Simulation summary

Task: estimate the r2SCAN+rVV10 result for the reaction iPrOH → OiPr* + H* (by O-H scission, opening one of the surface's Si-N bonds; iPrOH = isopropanol) on a-Si3N4 slab terminated by NH2 (4.3 nm⁻²) and NH (4.3 nm⁻²) (1.16 nm² supercell) (remark: its edge-sharing tetrahedra may be unusually reactive; one patch of a glass that a learned potential made; the slab has a lower form).
Answer: length of the H-N bond created by the reaction, measured in the product 1.01 angstrom and length of the O-Si bond created by the reaction, measured in the product 1.66 angstrom

Q: What does r2SCAN+rVV10 give for the reaction AlMe2(OiPr) → C5H12AlO* + H* (by C-H scission, with the H going to the surface's N; AlMe2(OiPr) = isopropoxodimethylaluminium) on clean TiN(100) surface (1.16 nm² supercell)?
A: The length of the H-N bond created by the reaction, measured in the product is 1.03 angstrom.

Q: What does r2SCAN+rVV10 give for the reaction O-H* + BuCN → O-(BuCN·H)* (BuCN = pentanenitrile) on a-Al2O3 slab with 7.2 surface OH per nm² (1.11 nm² supercell) (remark: one patch of a glass that a learned potential made; the slab has a lower form)?
A: The length of the H-N bond created by the reaction, measured in the product is 1.02 angstrom and the length of the C-O bond created by the reaction, measured in the product is 1.41 angstrom.